Crystal  Space group  Theory  Remark  Formation enthalpy [eV per atom]
MnFeNi  P3m1  PBEsol  -  0.0
Zr4GeO10  No. 71  PBEsol  -  -3.0
Ti2TaC2Si  No. 156  r2SCAN  doubtful: it includes the strain energy of another functional's geometry  -0.9
CsTlClBr  P4mm  PBE+rVV10L  doubtful: it includes the strain energy of another functional's geometry  -1.5
Fe2MnO3  No. 65  PBE+U  -  -1.6
Sn2Ni2CuAg3  No. 6  vdW-DF-cx  doubtful: it includes the strain energy of another functional's geometry  0.1
VHfO4  No. 115  PBE  doubtful: it includes the strain energy of another functional's geometry  -2.8
SnHfO4  No. 115  PBEsol  -  -2.6